At the r2SCAN+U level, UNp2O6 [Immm] shows a μ_0M_s of 0.77 T.
According to r2SCAN meta-GGA, RaFeIO6 [P312] has a V_zz at the Ra nucleus of -32.7 ×10²¹ V/m², a Ra quadrupolar asymmetry parameter η_Q of 0.00, a V_zz at the Fe nucleus of 2.50 ×10²¹ V/m², a Fe quadrupolar asymmetry parameter η_Q of 0.03, a V_zz at the I nucleus of 0.26 ×10²¹ V/m² and an I quadrupolar asymmetry parameter η_Q of 0.12.
According to r2SCAN meta-GGA, TiV2Pt [P4_2/mmc] has a Ti 3d projected DOS at the Fermi level (states/eV per Ti atom) of 0.70, a V 3d projected DOS at the Fermi level (states/eV per V atom) of 0.85 and a Pt 5d projected DOS at the Fermi level (states/eV per Pt atom) of 0.23.
According to r2SCAN meta-GGA, ordered Ga0.25Al0.75N [Cm] has a Pugh's ratio B/G of 1.63, a speed of sound (longitudinal) of 9.68 km s⁻¹, a transverse elastic wave velocity v_t of 5.62 km s⁻¹, an average elastic wave velocity v_m of 6.24 km s⁻¹, a characteristic Debye temperature Θ of 844 K and a minimal lattice thermal conductivity (k_min) of 2.4 W m-1 K-1.